[r2SCAN+rVV10] non-crystalline AlN, reaction Al-N + H2S → Al-SH + H-N of one molecule with one Al-N bond, at one 1.84 Å bond picked for a low transition state, with the attacked Al bonded to 4 N, and the leaving N to 4 Al at angles of 87°, 119° and 125° to the bond, in the product (remark: a learned potential made the glass; other bonds change too; the attacked bond doesn't fully break): Bader atomic charge Q of the attacked aluminum centre = 2.40 e, Bader charge on the leaving N atom = -2.01 e, Bader charge of the sulfur from the molecule = -0.90 e, atoms-in-molecules (AIM) net charge of the transferred hydrogen = 0.35 e